Relaxed structures from a DFT study of interstitial H near the interface of amorphous Al2O3 on amorphous Si3N4

They can include metastable forms and reference structures, such as a clean host or a free molecule. Learned potentials proposed many of the starting structures, and made any amorphous part.

A periodic cell (Al52HN72O78Si54, charge +1), relaxed in HSE06:
257
Lattice="11 0 0 0 11 0 0 0 22.616" pbc="T T T"
Si 0.886 6.206 0.12
Si 5.837 1.147 0.242
N 6.636 2.673 0.227
O 0.124 4.752 0.233
N 4.522 4.771 0.272
N 10.729 1.927 0.412
N 0.137 10.239 0.447
O 0.026 7.525 0.503
Si 10.161 8.892 0.734
N 2.273 3.227 0.789
Si 6.007 4.169 0.785
Al 2.014 9.913 0.758
Al 8.795 2.367 0.969
O 8.596 0.558 1.111
Si 3.176 1.754 1.076
N 2.263 6.065 1.083
N 1.975 0.625 1.329
Si 3.142 4.609 1.288
Si 3.375 7.328 1.372
N 6.904 9.141 1.403
Si 0.308 0.664 1.519
N 8.773 6.04 1.664
N 6.058 0.573 1.817
N 2.542 8.681 1.984
Si 7.496 10.722 2.023
N 6.435 4.655 2.347
N 9.511 8.987 2.272
N 4.719 6.988 2.38
N 4.05 1.892 2.544
Si 5.873 8.338 2.546
Si 8.669 7.484 2.634
N 8.835 3.163 2.682
Si 8.154 4.743 2.671
N 3.669 4.498 2.97
N 10.936 0.314 3.147
Si 4.87 0.396 3.066
N 4.852 9.572 3.148
Si 5.104 5.454 3.177
N 7.105 7.469 3.351
Si 3.21 9.271 3.46
Si 9.707 10.13 3.599
Si 3.371 2.944 3.721
N 8.101 10.791 3.65
N 2.883 10.947 3.884
N 1.691 2.504 3.973
Si 1.352 0.832 4.052
N 0.366 4.923 4.124
N 9.498 7.208 4.054
Si 8.866 3.108 4.443
N 8.43 4.971 4.448
N 5.618 0.73 4.549
Si 10.162 5.819 4.7
Si 7.244 6.428 4.719
N 5.7 5.642 4.79
Si 7.22 0.449 4.989
Si 0.712 3.567 4.98
N 2.759 8.787 5.105
N 10.045 9.5 5.163
N 7.686 2.199 5.294
N 4.028 2.802 5.345
N 10.239 2.796 5.496
Si 9.339 7.973 5.6
Si 2.743 10.483 5.591
N 1.186 0.22 5.668
Si 4.899 1.403 5.9
N 7.639 7.474 5.999
N 10.261 6.678 6.22
N 7.216 10.312 6.345
Si 5.202 5.527 6.421
Si 10.891 10.414 6.355
N 1.498 3.725 6.515
Si 2.953 7.824 6.478
N 3.826 0.285 6.614
Si 3.168 3.443 6.695
N 4.632 7.236 6.713
Si 7.187 2.91 6.812
N 9.756 0.506 7.043
N 3.789 4.955 7.055
Si 7.19 8.672 7.086
N 6.057 1.645 7.18
Si 10.043 2.17 7.172
N 1.849 6.729 7.24
N 6.287 4.386 7.258
Si 8.38 10.695 7.543
Si 0.171 6.5 7.583
N 0.456 9.416 7.62
N 8.798 8.996 7.664
N 8.629 2.882 7.822
N 3.195 8.982 7.824
N 3.5 2.522 8.121
Si 0.883 3.92 8.141
Si 3.533 0.83 8.214
Si 2.939 5.834 8.249
Si 4.563 7.999 8.233
N 0.26 2.376 8.475
N 10.698 5.065 8.477
N 6.186 8.432 8.558
Si 10.17 8.856 8.618
Si 1.833 9.646 8.627
N 2.053 0.314 8.814
Si 6.272 1.115 8.819
N 7.625 0.05 9.047
Si 6.041 4.068 9.03
N 10.676 7.36 8.98
N 2.154 4.592 9.076
N 4.776 0.478 9.367
N 3.829 6.886 9.386
Si 8.294 3.248 9.479
N 6.705 2.554 9.567
Si 3.27 3.422 9.591
N 7.507 4.816 9.583
Si 1.192 1.528 9.677
N 4.671 4.309 10.001
Si 10.59 6.023 9.958
N 9.922 9.792 9.97
Si 6.196 8.443 10.293
N 1.615 9.146 10.261
Si 8.392 10.33 10.434
N 2.35 2.435 10.626
Al 3.075 8.118 10.694
N 9.349 3.068 10.82
O 6.303 6.754 10.846
Si 7.666 5.742 10.904
O 9.224 6.16 10.938
N 4.706 9.107 10.853
Si 4.593 10.851 10.934
N 0.283 0.831 10.979
Al 4.571 5.809 11.035
Si 0.307 10.041 10.953
O 0.725 5.91 11.071
N 7.476 9.057 11.204
Si 9.848 1.6 11.565
N 8.669 0.424 11.682
O 3.44 6.904 11.943
O 3.276 0.097 11.951
N 5.684 0.438 12.115
Al 2.648 1.754 12.309
Al 9.23 4.022 12.405
O 7.659 4.983 12.443
O 10.994 9.567 12.422
O 4.959 5.162 12.801
Al 0.938 5.796 12.769
Al 7.352 0.303 12.886
Al 7.282 8.473 12.979
O 3.982 2.76 13.093
O 9.825 2.333 13.181
O 10.558 4.715 13.265
Al 5.35 1.755 13.421
O 1.978 4.435 13.354
Al 4.702 10.248 13.364
O 6.15 7.245 13.479
Al 4.292 7.265 13.473
O 1.423 1.703 13.703
O 1.142 7.179 13.721
Al 9.918 9.732 13.692
Al 6.478 5.494 13.809
O 8.859 8.278 13.809
O 7.081 1.78 13.917
Al 0.611 3.357 13.906
Al 3.672 4.401 13.928
O 3.919 8.867 13.928
O 6.602 9.857 13.905
O 8.73 10.907 14.255
O 4.501 0.582 14.487
Al 8.791 1.713 14.822
O 3.816 6.165 14.775
O 0.254 9.866 14.881
Al 0.976 0.536 15.03
Al 0.858 8.203 15.006
O 7.843 5.977 15.091
O 5.949 4.28 15.16
Al 8.799 7.427 15.397
O 8.736 3.424 15.483
Al 7.446 10.261 15.557
O 10.485 1.259 15.702
O 0.539 3.559 15.687
O 3.378 3.681 15.664
O 10.506 7.4 15.954
O 2.314 0.138 16.092
Al 4.233 0.259 16.189
Al 7.461 4.568 16.169
Al 3.072 6.764 16.214
O 2.168 8.278 16.19
O 8.143 0.863 16.416
O 8.071 8.763 16.35
Al 4.937 3.46 16.492
O 6.016 10.647 16.515
Al 10.051 3.577 16.637
O 1.734 5.678 16.572
Al 1.957 3.93 16.678
O 4.888 1.754 16.877
Al 0.155 6.29 17.166
Al 2.289 9.725 17.238
Al 9.905 0.817 17.345
Al 6.618 1.306 17.29
O 9.771 5.189 17.34
O 6.832 3.176 17.35
O 6.784 5.661 17.579
O 4.118 6.814 17.643
O 3.939 10.103 17.569
O 9.585 2.494 17.96
O 4.569 4.152 18.098
O 9.551 10.207 18.058
Al 5.808 6.947 18.197
Al 8.218 8.957 18.212
O 1.503 3.442 18.321
O 0.474 0.823 18.359
O 6.343 8.577 18.387
O 1.304 9.274 18.579
Al 5.405 10.128 18.552
Al 6.333 4.274 18.72
O 6.706 0.394 18.846
O 0.828 6.438 18.778
O 8.98 7.452 18.824
Al 3.604 6.247 19.278
Al 10.967 10.308 19.277
Al 1.471 1.923 19.418
Al 9.173 5.773 19.369
Al 9.213 3.16 19.518
O 7.911 4.472 19.6
O 3.263 1.809 19.696
Al 4.014 3.385 19.653
O 10.335 4.484 19.766
Al 1.234 7.83 19.825
Al 1.092 4.803 19.902
O 5.306 6.238 19.882
O 2.945 4.807 19.987
O 3.037 7.74 19.991
O 8.018 9.45 20.076
O 4.503 10.172 20.116
O 5.697 3.463 20.208
Al 7.903 0.31 20.281
O 8.112 2.1 20.356
H 6.418 8.341 20.421
O 10.863 8.803 20.405
O 9.788 0.269 20.458
Al 9.232 8.188 20.606
O 1.406 0.532 20.696
O 1.03 3.147 20.915
Al 3.329 0.372 20.952
O 1.109 6.323 21.125
O 9.057 6.464 21.084
Al 4.041 8.735 21.117
Al 7.231 3.415 21.23
O 6.038 8.255 21.314
Al 10.942 0.518 21.703
O 6.768 0.094 21.792
Al 5.245 6.147 21.804
O 2.875 9.777 21.887
O 6.818 5.263 22.209
O 8.789 3.749 22.28
O 8.9 8.804 22.285
Al 7.162 9.361 22.26
N 4.195 1.217 22.401
Al 8.714 5.497 22.531
O 4.127 7.479 22.455
Si 0.783 3.258 22.574

A periodic cell (Al52HN72O78Si54, net moment 1 μB), relaxed in HSE06:
257
Lattice="11 0 0 0 11 0 0 0 22.616" pbc="T T T"
Si 0.958 6.231 0.134
Si 5.847 1.075 0.211
N 6.66 2.613 0.228
O 0.082 4.786 0.206
N 4.594 4.842 0.32
N 10.724 1.929 0.408
N 0.127 10.228 0.443
O 0.012 7.493 0.505
Si 10.14 8.881 0.717
Al 2.017 9.906 0.746
N 2.279 3.234 0.807
Al 8.704 2.347 0.946
O 8.599 0.532 1.1
Si 3.2 1.755 1.087
Si 5.606 3.676 1.13
N 2.211 6.013 1.216
N 1.972 0.627 1.306
Si 3.183 4.598 1.302
N 6.89 9.112 1.375
Si 0.305 0.658 1.512
Si 3.282 7.323 1.462
N 8.771 6.009 1.661
N 6.065 0.556 1.816
N 2.454 8.684 2.043
Si 7.498 10.675 1.986
N 9.502 8.967 2.263
N 6.389 4.588 2.381
N 4.693 6.981 2.392
Si 5.854 8.332 2.53
N 4 1.808 2.617
Si 8.095 4.712 2.631
Si 8.65 7.463 2.614
N 8.801 3.14 2.67
N 3.666 4.471 3.012
N 10.918 0.306 3.143
Si 4.896 0.366 3.064
N 4.812 9.561 3.134
Si 5.096 5.445 3.199
N 7.083 7.44 3.329
Si 3.164 9.283 3.483
Si 9.695 10.114 3.587
N 8.084 10.759 3.636
Si 3.352 2.913 3.752
N 2.816 10.927 3.919
N 1.667 2.494 3.988
N 9.471 7.195 4.046
Si 1.316 0.825 4.072
N 0.346 4.913 4.124
Si 8.841 3.102 4.429
N 8.411 4.955 4.433
N 5.608 0.694 4.563
Si 10.128 5.799 4.687
Si 7.239 6.416 4.711
N 5.69 5.649 4.808
Si 7.217 0.425 4.98
Si 0.691 3.561 4.984
N 2.737 8.782 5.131
N 10.033 9.491 5.161
N 7.671 2.181 5.291
N 4.016 2.775 5.367
N 10.215 2.791 5.495
Si 9.329 7.961 5.585
Si 2.7 10.48 5.613
N 1.15 0.237 5.7
Si 4.886 1.373 5.91
N 7.63 7.472 5.988
N 10.244 6.665 6.21
N 7.205 10.3 6.348
Si 5.189 5.52 6.43
Si 10.864 10.406 6.363
N 1.484 3.718 6.519
Si 2.938 7.817 6.493
N 3.804 0.267 6.63
Si 3.154 3.429 6.705
N 4.614 7.226 6.725
Si 7.171 2.892 6.81
N 9.729 0.498 7.051
N 3.775 4.944 7.058
Si 7.181 8.66 7.084
N 6.042 1.628 7.19
Si 10.026 2.161 7.169
N 1.833 6.718 7.242
N 6.271 4.368 7.259
Si 0.153 6.489 7.575
N 0.44 9.412 7.626
Si 8.357 10.685 7.554
N 8.779 8.99 7.68
N 8.612 2.869 7.822
N 3.179 8.971 7.842
N 3.481 2.513 8.132
Si 0.867 3.912 8.143
Si 3.519 0.821 8.228
Si 2.925 5.825 8.25
Si 4.55 7.992 8.242
N 0.243 2.367 8.476
N 10.682 5.058 8.476
N 6.176 8.422 8.555
Si 10.156 8.849 8.624
Si 1.817 9.64 8.634
N 2.038 0.308 8.826
Si 6.257 1.107 8.831
Si 6.03 4.055 9.031
N 10.668 7.353 8.972
N 7.609 0.043 9.059
N 2.137 4.586 9.078
N 4.763 0.475 9.383
N 3.816 6.874 9.388
Si 8.283 3.237 9.48
N 6.694 2.546 9.576
Si 3.253 3.417 9.597
N 7.499 4.806 9.572
Si 1.176 1.525 9.684
N 4.658 4.301 9.997
Si 10.579 6.02 9.954
N 9.912 9.782 9.977
Si 6.188 8.434 10.29
N 1.599 9.137 10.266
Si 8.381 10.319 10.441
N 2.328 2.438 10.633
Al 3.065 8.116 10.691
N 9.339 3.058 10.821
O 6.296 6.744 10.831
N 4.697 9.099 10.842
Si 7.661 5.735 10.891
O 9.211 6.175 10.921
N 0.268 0.825 10.982
Al 4.56 5.805 11.025
Si 0.298 10.037 10.958
Si 4.581 10.843 10.952
O 0.711 5.909 11.07
N 7.468 9.043 11.198
Si 9.835 1.592 11.573
N 8.661 0.409 11.691
O 3.256 0.104 11.938
O 3.424 6.9 11.934
N 5.678 0.429 12.131
Al 2.647 1.757 12.315
Al 9.231 4.001 12.418
O 7.661 4.964 12.418
O 10.994 9.568 12.429
O 4.962 5.177 12.776
Al 0.943 5.798 12.767
Al 7.352 0.313 12.905
Al 7.297 8.473 12.976
O 3.987 2.768 13.075
O 9.803 2.323 13.183
O 10.57 4.701 13.26
Al 5.345 1.761 13.435
O 1.993 4.446 13.353
Al 4.304 7.255 13.45
Al 4.745 10.242 13.407
O 6.162 7.244 13.46
O 1.425 1.714 13.717
O 1.134 7.184 13.718
Al 9.919 9.751 13.699
Al 6.495 5.491 13.782
O 8.874 8.289 13.795
O 7.078 1.787 13.928
Al 0.641 3.376 13.935
Al 3.692 4.407 13.93
O 3.938 8.857 13.915
O 6.617 9.854 13.906
O 8.735 10.924 14.271
O 4.478 0.595 14.489
O 3.803 6.166 14.742
Al 8.803 1.722 14.851
O 0.257 9.884 14.88
O 7.893 5.958 15.01
Al 0.856 8.219 14.999
Al 0.99 0.546 15.057
O 5.953 4.274 15.096
Al 8.81 7.422 15.381
O 8.765 3.43 15.5
O 3.398 3.687 15.649
Al 7.472 10.276 15.576
O 10.502 1.276 15.724
O 0.569 3.587 15.713
O 10.519 7.395 15.946
O 2.331 0.137 16.109
Al 7.458 4.568 16.13
Al 4.256 0.284 16.209
Al 3.086 6.795 16.181
O 2.165 8.302 16.175
O 8.112 8.771 16.331
O 8.165 0.884 16.447
Al 4.969 3.482 16.502
O 6.032 10.723 16.451
O 1.774 5.703 16.623
Al 10.076 3.578 16.672
Al 2.005 3.948 16.703
O 4.867 1.782 16.908
Al 0.186 6.311 17.173
Al 6.614 1.347 17.307
O 6.781 3.239 17.336
Al 2.335 9.724 17.256
Al 9.909 0.82 17.372
O 9.825 5.196 17.374
O 6.824 5.715 17.399
O 4.162 6.9 17.543
O 3.982 10.127 17.588
O 9.582 2.494 17.985
Al 5.88 7.027 18.03
O 4.506 4.206 18.057
O 9.572 10.194 18.069
Al 8.219 8.966 18.24
O 1.514 3.436 18.33
O 6.386 8.653 18.267
O 0.489 0.812 18.361
O 1.361 9.269 18.606
Al 5.425 10.123 18.622
Al 6.288 4.5 18.752
O 0.732 6.445 18.829
O 8.972 7.451 18.846
O 6.712 0.41 18.851
Al 3.778 6.197 19.199
Al 9.3 5.761 19.317
Al 10.992 10.294 19.289
Al 1.484 1.914 19.422
Al 9.152 3.17 19.534
O 7.95 4.537 19.517
O 5.511 6.133 19.545
Al 4.033 3.382 19.625
O 3.272 1.798 19.703
O 10.374 4.416 19.804
Al 1.312 7.818 19.845
Al 1.14 4.789 19.893
O 2.982 4.827 19.95
O 3.139 7.67 19.955
O 8.006 9.444 20.112
O 5.703 3.479 20.162
O 4.526 10.15 20.158
Al 7.891 0.324 20.314
O 8.073 2.137 20.42
O 10.894 8.786 20.412
O 9.781 0.28 20.451
Al 9.246 8.167 20.6
O 1.396 0.526 20.695
O 1.097 3.157 20.945
Al 3.328 0.333 20.956
O 9.2 6.411 21.096
H 7.402 5.973 21.223
O 1.202 6.319 21.157
Al 4.103 8.672 21.154
Al 7.155 3.534 21.293
O 5.885 8.05 21.503
Al 10.929 0.515 21.701
O 6.745 0.021 21.79
O 6.85 5.451 21.823
O 2.858 9.74 21.861
Al 5.327 6.367 22.158
Al 7.072 9.209 22.155
O 8.76 3.763 22.317
O 8.881 8.742 22.284
N 4.194 1.171 22.41
O 3.88 7.475 22.542
Si 0.799 3.235 22.576
Al 9.243 5.407 22.608

A periodic cell (Al52HN72O78Si54, charge -1), relaxed in HSE06:
257
Lattice="11 0 0 0 11 0 0 0 22.616" pbc="T T T"
Si 0.876 6.195 0.145
O 3.898 7.643 0.109
Si 5.822 1.141 0.224
N 6.588 2.685 0.205
O 0.111 4.742 0.226
N 10.723 1.937 0.39
N 0.11 10.244 0.443
N 4.5 4.841 0.509
O 0.015 7.531 0.485
Si 10.13 8.887 0.705
N 2.256 3.234 0.842
Si 5.986 4.18 0.819
Al 1.989 9.905 0.785
Al 8.784 2.385 0.939
O 8.602 0.574 1.105
Si 3.155 1.758 1.093
N 2.156 6.046 1.245
N 1.952 0.627 1.362
Si 3.09 4.619 1.409
N 6.883 9.123 1.386
Si 0.281 0.67 1.506
Si 3.217 7.35 1.559
N 8.744 6.052 1.672
N 6.073 0.586 1.807
Si 7.496 10.698 1.973
N 2.369 8.709 2.128
N 9.498 8.988 2.26
N 6.43 4.645 2.402
N 4.635 7.01 2.504
Si 5.815 8.355 2.542
N 4.039 1.892 2.565
Si 8.612 7.51 2.616
N 8.834 3.169 2.677
Si 8.144 4.748 2.678
Si 4.893 0.418 3.042
N 10.905 0.332 3.146
N 3.623 4.5 3.094
N 4.788 9.613 3.105
Si 5.078 5.444 3.211
N 7.058 7.499 3.357
Si 3.154 9.331 3.499
Si 9.692 10.132 3.58
N 8.083 10.776 3.628
Si 3.358 2.928 3.757
N 2.838 10.988 3.93
N 1.671 2.516 3.989
Si 1.314 0.852 4.057
N 0.353 4.946 4.138
N 9.424 7.211 4.057
Si 8.86 3.109 4.434
N 8.434 4.967 4.459
N 5.609 0.715 4.553
Si 10.131 5.831 4.691
Si 7.243 6.442 4.71
N 5.715 5.635 4.815
Si 7.217 0.438 4.966
Si 0.704 3.587 4.981
N 2.749 8.832 5.149
N 10.036 9.508 5.154
N 7.684 2.189 5.288
N 4.021 2.773 5.372
N 10.232 2.806 5.498
Si 9.319 7.988 5.599
Si 2.705 10.527 5.616
N 1.15 0.267 5.692
Si 4.896 1.38 5.91
N 7.628 7.471 6.009
N 10.259 6.702 6.205
N 7.209 10.307 6.334
Si 5.206 5.527 6.429
Si 10.873 10.422 6.351
N 1.498 3.737 6.516
Si 2.956 7.847 6.494
N 3.817 0.28 6.64
Si 3.167 3.44 6.704
N 4.627 7.24 6.726
Si 7.182 2.899 6.806
N 9.739 0.51 7.045
N 3.79 4.954 7.056
Si 7.181 8.67 7.085
N 6.056 1.633 7.187
Si 10.039 2.172 7.164
N 1.852 6.737 7.231
N 6.277 4.367 7.262
Si 8.366 10.694 7.534
Si 0.173 6.508 7.563
N 0.457 9.431 7.615
N 8.796 8.998 7.653
N 8.623 2.875 7.818
N 3.197 8.982 7.855
N 3.493 2.526 8.135
Si 0.876 3.928 8.135
Si 3.533 0.835 8.234
Si 2.937 5.838 8.241
Si 4.561 7.999 8.249
N 0.256 2.382 8.467
N 10.691 5.075 8.459
N 6.19 8.427 8.557
Si 10.171 8.861 8.606
Si 1.831 9.653 8.633
N 2.05 0.321 8.821
Si 6.269 1.108 8.825
N 7.613 0.034 9.038
Si 6.037 4.054 9.03
N 10.692 7.37 8.959
N 2.147 4.602 9.072
N 4.777 0.48 9.38
N 3.826 6.877 9.389
Si 8.293 3.242 9.474
N 6.706 2.545 9.575
Si 3.258 3.432 9.597
N 7.508 4.807 9.559
Si 1.186 1.538 9.675
Si 10.582 6.037 9.94
N 4.668 4.305 9.999
N 9.919 9.784 9.963
Si 6.199 8.433 10.29
N 1.607 9.144 10.26
Si 8.387 10.32 10.422
N 2.329 2.455 10.629
Al 3.071 8.12 10.697
N 9.355 3.069 10.807
O 6.305 6.743 10.825
N 4.706 9.095 10.826
Si 7.674 5.736 10.875
O 9.207 6.217 10.89
Si 0.304 10.047 10.943
Si 4.587 10.837 10.946
N 0.271 0.829 10.955
Al 4.565 5.813 11.024
O 0.711 5.914 11.056
N 7.485 9.04 11.191
Si 9.842 1.591 11.548
N 8.648 0.434 11.644
O 3.25 0.11 11.888
O 3.429 6.901 11.937
N 5.687 0.404 12.125
Al 2.673 1.754 12.3
Al 9.236 3.974 12.424
O 7.674 4.947 12.387
O 10.996 9.593 12.414
O 4.961 5.191 12.776
Al 0.956 5.787 12.751
Al 7.372 0.284 12.879
Al 7.331 8.438 12.964
O 4.02 2.758 13.052
O 9.825 2.297 13.157
O 10.591 4.678 13.23
O 2.017 4.436 13.321
Al 5.362 1.736 13.433
Al 4.801 10.206 13.412
Al 4.315 7.22 13.47
O 6.184 7.225 13.459
O 1.452 1.686 13.693
O 1.127 7.183 13.688
Al 9.962 9.691 13.72
Al 6.52 5.469 13.765
O 8.906 8.241 13.777
O 7.101 1.744 13.913
Al 0.669 3.351 13.898
Al 3.709 4.393 13.928
O 3.96 8.836 13.892
O 6.646 9.822 13.879
O 8.768 10.879 14.231
O 4.477 0.566 14.463
Al 8.836 1.67 14.827
O 3.822 6.152 14.785
O 7.946 5.9 14.939
O 0.303 9.835 14.881
Al 1.026 0.51 15.043
O 5.994 4.218 15.036
Al 0.901 8.167 15.021
O 8.814 3.374 15.444
Al 8.841 7.363 15.364
Al 7.499 10.233 15.549
O 3.422 3.653 15.614
O 10.529 1.224 15.703
O 0.601 3.541 15.657
O 10.543 7.363 15.941
O 2.36 0.095 16.099
Al 7.52 4.511 16.08
Al 4.28 0.24 16.192
O 2.212 8.26 16.184
Al 3.114 6.735 16.272
O 8.126 8.72 16.293
O 8.193 0.831 16.416
Al 5.014 3.436 16.443
O 6.051 10.692 16.38
Al 10.122 3.53 16.633
O 1.759 5.658 16.603
Al 2.023 3.909 16.674
O 4.898 1.742 16.857
Al 0.171 6.256 17.176
Al 6.631 1.299 17.267
O 6.84 3.187 17.284
O 9.811 5.141 17.291
O 6.867 5.681 17.282
Al 2.36 9.686 17.265
Al 9.918 0.78 17.352
O 4.157 6.886 17.638
O 4.005 10.116 17.601
O 9.594 2.459 17.946
Al 5.903 6.986 17.936
O 4.577 4.129 17.982
O 9.544 10.164 18.055
O 1.468 3.331 18.235
O 6.379 8.633 18.216
Al 8.198 8.932 18.21
O 0.471 0.766 18.361
O 1.331 9.253 18.578
Al 6.298 4.49 18.687
Al 5.416 10.079 18.674
O 6.703 0.378 18.824
O 0.706 6.446 18.821
O 8.959 7.433 18.823
Al 10.962 10.255 19.27
Al 1.48 1.901 19.391
Al 9.212 5.767 19.391
O 5.703 6.09 19.421
Al 9.18 3.158 19.481
Al 4.021 3.378 19.523
O 7.928 4.479 19.536
Al 3.92 6.267 19.498
O 3.27 1.791 19.672
O 2.93 4.801 19.74
O 10.355 4.441 19.761
Al 1.294 7.808 19.831
Al 1.121 4.833 19.903
O 3.103 7.781 19.986
O 5.683 3.473 20.133
O 7.962 9.43 20.097
O 4.525 10.172 20.203
Al 7.885 0.288 20.295
O 9.773 0.235 20.45
O 8.104 2.092 20.36
O 10.863 8.765 20.395
Al 9.2 8.175 20.597
O 1.397 0.555 20.702
O 1.097 3.174 20.921
Al 3.318 0.368 20.967
H 4.142 5.991 21.088
O 9.079 6.445 21.095
Al 7.164 3.418 21.182
O 1.192 6.302 21.163
Al 4.066 8.709 21.232
O 5.849 8.06 21.505
Al 10.926 0.516 21.686
O 6.735 0.063 21.798
O 2.838 9.807 21.905
Al 5.188 6.384 22.145
Al 7.027 9.219 22.16
O 8.737 3.768 22.276
O 6.759 5.299 22.288
O 8.855 8.772 22.283
N 4.17 1.217 22.424
Al 8.627 5.514 22.527
Si 0.797 3.267 22.563
